Simulation summary

amorphous 3:2:1 indium-gallium-zinc oxide, O atom (bonded to 3 In and 1 Ga; 2.40 Å from the defect) at an O vacancy (charge 0; the missing O was bonded to 2 In, 1 Ga and 1 Zn; nearest metals Ga at 1.5 Å, In at 2.1 Å, In at 2.6 Å, Zn at 2.9 Å and Zn at 3.0 Å); HSE06 on r²SCAN geometries (remark: such values missed their lab check; a learned potential made the glass); ¹⁷O quadrupole coupling constant (C_Q) -2.33 MHz